DFT results

titanium-doped tetragonal-phase HfO₂ (P42/nmc), doping level 12.5% of cation sites, fully relaxed, single Hf₂₈Ti₄O₆₄ SQS by DFT-HSE06 (remark: not checked against measurements; the tetragonal cell is distorted, and is tetragonal only on average) → calculated band gap (counting any defect levels) 4.96 eV
Ge (Fd-3m), extrinsic stacking fault on (111) by DFT-r2SCAN (remark: not checked against measurements) → fault energy 72.7 mJ/m², fault energy before relaxation 76.4 mJ/m²